Simulation summary

- zinc-blende gallium monoarsenide (space group #216), complex formed by a missing As atom and a Be-on-Ga substitution (v_{As}–Be_{Ga}), charge -1, spin 1/2, about Cs symmetry, nucleus: Ga with 3 As at 2.51 to 2.64 Å and 1 Ga at 2.85 Å, 3.55 Å from the atom with the most spin, mean of 2 alike: DD-PBE0 on HSE06 geometries (remark: this charge is never the stable one) Voronoi atomic spin population ρ 0.044 electrons
- alpha-quartz silicon(IV) oxide, Te-on-O substitution (Te_{O}), charge +1, spin 1/2, about C1 symmetry, nucleus: Te with 2 Si at 2.45 to 2.47 Å, part of the defect and with the most spin: PBEsol on HSE06 geometries Voronoi atomic spin population ρ 0.708 electrons